[DFT-r2SCAN] IrV6Sb [Pm-3, No. 200]: calculated VBM–CBM gap = 0.00 eV
[DFT-r2SCAN] CsSn [I41/acd]: calculated VBM–CBM gap = 0.96 eV
[DFT-HSE06] TcCdAc2O6 [C2/m, No. 12]: calculated VBM–CBM gap = 3.34 eV
[DFT-r2SCAN] Ca6In5N [R-3c]: calculated VBM–CBM gap = 0.00 eV
[DFT-HSE06] samarium oxyiodide [P4/nmm, No. 129] (remark: 4f levels left out): calculated VBM–CBM gap = 4.61 eV
[DFT-r2SCAN] SbO5P [P212121, No. 19]: calculated VBM–CBM gap = 3.49 eV
[DFT-HSE06] PtMnLi2O6 [C2, No. 5]: calculated VBM–CBM gap = 0.89 eV
[DFT-HSE06] Tl3Np3TiS8 [R-3m]: calculated VBM–CBM gap = 0.22 eV
[DFT-HSE06] Mg30CoAlO32 [P4/mmm]: calculated VBM–CBM gap = 2.63 eV
[DFT-r2SCAN] Au6ZrY [Pmm2, No. 25]: calculated VBM–CBM gap = 0.00 eV
[GW (G₀W₀@r2SCAN)] molybdenum dioxide [Fm-3m, No. 225]: calculated VBM–CBM gap = 2.00 eV
[DFT-r2SCAN] InNbTi2 [Cmcm, No. 63]: calculated VBM–CBM gap = 0.00 eV